Calculated properties

[harmonic transition-state theory on RPBE//rev-vdW-DF2] the reaction H2* → 2 H* on Ru(0001) precovered with 3.9 C2H5 per nm², 1.02 nm² cell (remark: any barrier to entering the layer is left out): log10(reaction probability per collision from the gas) at 300 °C, site blocking by the layer ignored = -1.3